r²SCAN gives silicon incorporated on the hafnium sublattice in monoclinic HfO$_{2}$ (P2$_{1}$/c) (charge 0, C1 symmetry, local vibrational mode: the 2nd highest of 2, mainly a stretch of O-Si) (remark: its lab check passed, but had no case like this; may lie within the host's longitudinal optical band) a ²⁸Si→³⁰Si isotope shift of the harmonic frequency for the defect's Si atom of -6.6 cm⁻¹ and a ¹⁶O → ¹⁸O isotope shift of the harmonic frequency for an O atom 1.66 Å from the defect Si atom of -26.2 cm⁻¹.

r²SCAN gives interstitial hydrogen next to oxygen incorporated on the carbon sublattice in 4H-CSi (P6$_{3}$mc) (4H polytype, charge +1, C1 symmetry, local vibrational mode: the highest of 4, mainly a stretch of Si-H) (remark: the structure may be metastable in r2SCAN; rough, as the stretch pulls hard on its neighbours) a Δω$_{harm}$ (H→D at the defect) of -625.8 cm⁻¹ and a harmonic isotopic frequency ratio ω_H/ω$_{D}$ (D substituted for the H atom of the defect) of 1.395.

r²SCAN predicts that a native oxygen interstitial next to tin incorporated on the silicon sublattice in alpha-quartz O$_{2}$Si (P3$_{2}$21) (charge +2, C1 symmetry, local vibrational mode: the only one, mainly a stretch of O-O) (remark: its lab check passed, but had no case like this) has a harmonic wavenumber shift Δν on substituting ¹⁸O for ¹⁶O at the defect's oxygen site of -41.1 cm⁻¹ and a harmonic mode shift Δν upon ¹⁸O labeling of one ¹⁶O site 1.23 Å away from the defect O of -40.3 cm⁻¹.

r²SCAN gives interstitial nitrogen next to interstitial carbon in Si (charge -1, Cs symmetry, local vibrational mode: the 2nd highest of 6) a harmonic ¹⁴N → ¹⁵N isotope shift for the defect N atom of -26.0 cm⁻¹, a harmonic isotopic shift Δν relative to ¹²C on ¹³C labeling of the defect's C atom of -4.7 cm⁻¹ and a ²⁸Si→³⁰Si isotope shift of the harmonic frequency for one Si atom 1.71 Å from the defect's N of -2.9 cm⁻¹.

r²SCAN gives Si on Ga's site in wurtzite GaN (P63mc) (charge +1, C3v symmetry, local vibrational mode: the 5th highest of 5, in a phonon gap) (remark: its lab check passed, but had no case like this) a ²⁸Si→³⁰Si isotope shift of the harmonic frequency for the defect's Si atom of -5.6 cm⁻¹ and an isotopic shift in harmonic frequency on replacing ¹⁴N with ¹⁵N at a site 1.79 Å from the defect's Si of -1.8 cm⁻¹.

r²SCAN gives C on Si's site next to C on Si's site in β-Si3N4 (P63/m) (charge +1, Cs symmetry, local vibrational mode: the highest of 5, mainly a stretch of N-C) a ¹²C→¹³C isotope shift of the harmonic frequency with both defect C atoms substituted of -31.1 cm⁻¹ and an isotopic shift in harmonic frequency on replacing ¹⁴N with ¹⁵N at a site 1.37 Å from the defect's C of -10.8 cm⁻¹.

r²SCAN gives a native oxygen interstitial next to interstitial hydrogen in alpha-Al$_{2}$O$_{3}$ (R-3c) (charge +1, C1 symmetry, local vibrational mode: the 2nd highest of 4, a bend or wag of H across its bond to O) a Δω$_{harm}$ (H→D at the defect) of -446.0 cm⁻¹ and a harmonic isotopic frequency ratio ω_H/ω$_{D}$ (D substituted for the H atom of the defect) of 1.395.

r²SCAN predicts that silicon incorporated on the indium sublattice in cubic In$_{2}$O$_{3}$ (charge +1, S6 symmetry, local vibrational mode: the 2nd highest of 3 found about its light atoms, in a phonon gap) (remark: its lab check passed, but had no case like this; further local modes may be missing; may lie within the host's longitudinal optical band) has a ²⁸Si→³⁰Si isotope shift of the harmonic frequency for the defect's Si atom of -1.0 cm⁻¹.